First-principles data

Within RPBE, the (001) surface of rock-salt HfN (space group Fm-3m) (9.1 Å film) (remark: doubtful: it includes the strain energy of another functional's geometry) is found to have a γ_surf of 1.44 J/m2. Within MS2, the (001) rock-salt AlAs surface (15.8 Å slab) (remark: doubtful: it includes the strain energy of another functional's geometry) is found to have a γ_surf of 0.51 J/m2.